| Crystal | Space group | Case | Method | Result |
|---|---|---|---|---|
| 1T-palladium ditelluride | - | (0001) biaxial strain, ε = -1.2% | PBE | DOS near E$_F$ (about ±0.2 eV) 0.507 states/eV per atom; average Fermi velocity 6.268 10⁵ m/s; strain energy 2.539 meV atom⁻¹; average in-plane stress (σ$_{xx}$ + σ$_{yy}$)/2 (tensile > 0) -1.336 GPa |
| TiAlN2 | P-4m2 | - | r2SCAN | DOS near E$_F$ (about ±0.2 eV) 0.519 states/eV per atom; average Fermi velocity 3.289 10⁵ m/s |
| gamma-TiCu | - | - | PBE | DOS near E$_F$ (about ±0.2 eV) 0.625 states/eV per atom; average Fermi velocity 3.759 10⁵ m/s |
| gamma-Cu$_3$Sn | Fm$\bar{3}$m, #225 | - | r2SCAN | DOS near E$_F$ (about ±0.2 eV) 0.203 states/eV per atom; average Fermi velocity 12.91 10⁵ m/s; ħω_p (directional average) 7.869 eV; (ρλ)_avg over directions 10.10 10⁻¹⁶ Ω m² |
| Ge$_2$SiC | P$\bar{4}$m2, #115 | -3% [001] uniaxial strain | PBE | DOS near E$_F$ (about ±0.2 eV) 0.050 states/eV per atom |
| TaW$_2$ | I4/mmm, #139 | - | r2SCAN | DOS near E$_F$ (about ±0.2 eV) 0.381 states/eV per atom; average Fermi velocity 7.883 10⁵ m/s; ħω_p (directional average) 6.589 eV; in-plane Drude plasma frequency 6.802 eV; free-carrier plasma energy in the c direction 6.141 eV; (ρλ)_avg over directions 10.20 10⁻¹⁶ Ω m² |
| Ti$_2$CuIn | I4/mmm, #139 | - | PBE | DOS near E$_F$ (about ±0.2 eV) 1.243 states/eV per atom; average Fermi velocity 3.384 10⁵ m/s |
| K | Fm-3m | - | WC | DOS near E$_F$ (about ±0.2 eV) 0.761 states/eV per atom; average Fermi velocity 8.116 10⁵ m/s |